Calculated properties

According to r2SCAN meta-GGA, Pb2Si6C5Ge3 (space group P3m1) (remark: doubtful: it includes the strain energy of another functional's geometry) has an energy of formation of 0.38 eV per atom. At the DFT-LDA level, Ga5AlN4As2 (space group P3m1) (remark: doubtful: it includes the strain energy of another functional's geometry) shows an energy of formation of -0.34 eV per atom.